Simulation summary

r2SCAN with semicore states run on low-density a-InGaZnO4 (ρ = 4.75 g/cm³), O atom (bonded to 1 In, 2 Ga and 1 Zn at 1.88 to 2.27 Å), non-defective cell, melt-quench realization 5 (remark: such values missed their lab check; a learned potential made the glass) finished: nuclear quadrupole coupling constant C_Q of ¹⁷O = -3.12 MHz